First-principles data

At the r2SCAN level, ScAgGe2 in P4/mmm, tetragonal shows a permittivity at 633 nm (ε1) of -9.1 and a permittivity at 633 nm (ε2) of 22. At the r2SCAN+rVV10 level, Ca2TeSe in P4/mmm, tetragonal shows a nearest neighbours (Ca–Se) of 3.07 Å and a nearest neighbours (Ca–Te) of 3.07 Å. At the r2SCAN+U level, BaEr2CoO5 in Immm, orthorhombic shows an electron effective mass of 0.75 electron masses. At the r2SCAN level, Fe6AlB2 in Immm, orthorhombic shows a magnetic moment of 1.57 μB per atom. According to r2SCAN, LaCo4Ga8 in I4/mmm has a formation energy of -0.27 eV per atom. At the HSE06 level, Lu3BiSn4O14 in R-3m, rhombohedral shows a computed least direct gap of 4.72 eV, a computed band gap with spin-orbit coupling of 4.37 eV and a computed least direct gap with spin-orbit coupling of 4.63 eV. According to r2SCAN, IrCuZn2 in Pmmn has a states at the Fermi level per eV per atom of its element (Ir 5d) of 0.37, a states at the Fermi level per eV per atom of its element (Cu 3d) of 0.081 and a states at the Fermi level per eV per atom of its element (Zn 3d) of 0.010. At the r2SCAN level, Zr2NiIr in P21/m, monoclinic shows a mean Bader charge (Zr) of 1.59 e, a mean Bader charge (Ni) of -1.09 e and a mean Bader charge (Ir) of -2.09 e. At the r2SCAN+rVV10 level, Ca5YTe6 in C2/m shows a plasma frequency of 2.55 eV, a rms Fermi velocity of 5.72 ×10⁵ m/s, a resistivity times mean free path of 44.1 ×10⁻¹⁶ Ω m², a lowest plasma frequency of 2.44 eV, a highest plasma frequency of 2.68 eV and a resistivity times mean free path along best axis of 39.9 ×10⁻¹⁶ Ω m². According to r2SCAN+rVV10, CsSc2Br6 in C2/m, monoclinic has an energy above hull of 41 meV/atom, a cohesive energy of 3.93 eV/atom and a density of 3.52 g/cm³. At the HSE06 level, NiPdO3 in Imm2 shows a computed least direct gap of 1.14 eV. According to r2SCAN, Au4Ga2Bi3 in C2/m, monoclinic has a nearest neighbours (Au–Ga) of 2.53 Å and a nearest neighbours (Au–Bi) of 2.84 Å.